1. Nb4Ir3Rh in Pmmm, neutral B interstitial, 32-atom cell: SOGGA N(E) within ~0.4 eV of E_F 0.745 states/eV per atom
2. Ag3In4Sn in P3m1, neutral N interstitial, 32-atom cell: BLYP (remark: doubtful) N(E) within ~0.4 eV of E_F 0.366 states/eV per atom
3. tetragonal CeMn2Si2 in I4/mmm, tetragonal: optPBE-vdW N(E) within ~0.4 eV of E_F 1.521 states/eV per atom, spin polarization P close to the Fermi level 9.25 %, maximum site-projected spin moment 1.767 Bohr magnetons
4. SrMg2Cu2Sn2 in R-3m, In substituting for Mg, 1 in 8: DFT (PBEsol) N(E) within ~0.4 eV of E_F 0.268 states/eV per atom